Computed values

Sr3AlAs3 (Cmce, #64) by Boltzmann equation in the hybrid HSE06 -> coherence fraction κC/κL at room temperature (HSE06, BTE) 13.00 %, lattice thermal conductivity anisotropy ratio κ_max/κ_min at room temperature (BTE, HSE06) 1.26, smallest principal value of the HSE06 BTE lattice thermal conductivity tensor at room temperature 1.49 W/(m·K), average phonon linewidth-to-frequency ratio at room temperature from the Boltzmann transport equation with HSE06 1.60 %, directionally averaged HSE06 κL at room temperature 1.62 W/(m·K)
Al2GeO5 (Cmcm, #63) by Boltzmann equation in the hybrid HSE06 -> coherence fraction κC/κL at room temperature (HSE06, BTE) 9.14 %, lattice thermal conductivity anisotropy ratio κ_max/κ_min at room temperature (BTE, HSE06) 1.05, smallest principal value of the HSE06 BTE lattice thermal conductivity tensor at room temperature 9.73 W/(m·K), average frequency-normalised phonon broadening at room temperature at the HSE06 level 3.4 %, directionally averaged HSE06 κL at room temperature 10.01 W/(m·K)